First-principles data

crystal  symmetry  case  method  remark  result
Zr₃SSe₅  P31m  2D sheet, 2L  HSE06+D3  -  ionization potential 6.3 eV
Nb₃ZrC₃  R3m  titanium on the zirconium site, 1-in-4 replacement  PBEsol  -  substitution energy -0.1 eV
In3Ga5Se8  P3m1  neutral Se vacancy (site 8 of 8), 64-atom cell, from the pure elements  SCAN+rVV10  doubtful: it includes the strain energy of another functional's geometry  defect formation energy 2.1 eV
Sn₄Hf₄Ge₈SO₃₁  Cm  -  PBEsol  -  lattice constant a 9.319 Å; lattice constant b 12.33 Å; lattice constant c 10.35 Å
Cu₇Nb₆  R3̄m  -  r2SCAN+SOC  -  density of states within about 0.4 eV of the Fermi level 0.961 states/eV per atom
BaPt4In  F-43m  neutral Pt vacancy, 24-atom cell, from the pure elements  optB88-vdW  doubtful: it includes the strain energy of another functional's geometry  defect formation energy 1.5 eV
Mg2CuGaSe4  I-42m  I substituting for Se, 1 in 20  PBEsol  doubtful: the moment doesn't fit the electron count, so bands are partly filled on this k-mesh  net spin moment of the cell 0.602 μB; largest spin moment on one atom 0.122 μB
In₄Mg₇Ca₃  P1̄  neutral calcium on the magnesium site (next to 2 Ca, 3 In and 5 Mg), 28-atom cell, μi = μi(pure element)  r2SCAN+D3(BJ)+SOC  doubtful: it includes the strain energy of another functional's geometry  defect formation energy 0.2 eV
MgAg3ZnGa  P21/m  neutral Zn-on-Ga antisite, 36-atom cell  r2SCAN+D3(BJ)-ATM  -  density of states within about 0.4 eV of the Fermi level 0.256 states/eV per atom
marcasite-type Bi₂Pt  -  -  PBEsol  -  lowest optical phonon at the zone centre (negative if imaginary) 51.69 cm⁻¹
SnFBr  P21/m  sheet, 3 layers  HSE06  doubtful: the cells may differ in a second way, such as a distortion that only some of them made, so their differences needn't come from the stated change  ionization potential 6.1 eV
Sn₅AgSr₂  I4mm  gallium on the tin site (8-fold site), 1-in-20 replacement  rev-vdW-DF2  doubtful: it includes the strain energy of another functional's geometry  substitution energy 0.2 eV